DFT results

indium monoarsenide, (331) facet by r2SCAN+rVV10 → surface formation energy 0.89 J/m2; vs lab value: InAs (F-43m): surface energy = 0.43 J/m² (single crystal, (110) face, indentation)
Gd3InN [Pm-3m, No. 221], (110) facet by r²SCAN → surface formation energy 1.24 J/m2
BaTe2 [I4/mcm], (112) surface by r²SCAN → surface formation energy 0.38 J/m2
ScAl2B6 [P6/mmm, No. 191], (11-21) facet by r²SCAN → surface formation energy 1.86 J/m2
ZnIn2GeAs4 [I-42m, No. 121], (110) facet by r2SCAN+rVV10 → surface formation energy 0.75 J/m2
CuCdGaS3 [C2221, No. 20], (130) facet by r²SCAN → surface formation energy 0.50 J/m2
MgZr3Co8 [R3m, No. 160], (02-21) facet by r²SCAN → surface formation energy 2.35 J/m2
LaMg2P2 [P-3m1], (10-11) surface by PBEsol → surface formation energy 0.75 J/m2
orthorhombic barium indium oxide, (211) facet by r²SCAN → surface formation energy 1.03 J/m2
lanthanum gallium garnet [Ia-3d, No. 230], (100) facet by r²SCAN → surface formation energy 1.29 J/m2
IrIn [Pm-3m, No. 221], (211) facet by r²SCAN → surface formation energy 1.32 J/m2
melilite-type distrontium magnesium disilicate, (001) facet by r²SCAN → surface formation energy 1.17 J/m2
LiY2AlO [P4/mmm], (001) surface by r²SCAN → surface formation energy 1.28 J/m2
Rb5O2F [Cmcm, No. 63], (110) facet by r²SCAN → surface formation energy 0.14 J/m2
Nb2Rh5 [Cmmm, No. 65], (171) facet by r²SCAN → surface formation energy 2.45 J/m2
AlSiCN [P3m1], (01-13) surface by r2SCAN+rVV10 (remark: may be polar) → surface formation energy 3.27 J/m2